| crystal | space group | theory | mean atomic volume [A^3/atom] |
|---|---|---|---|
| RhIrPt2 | No. 22 | GGA-PBEsol | 14 |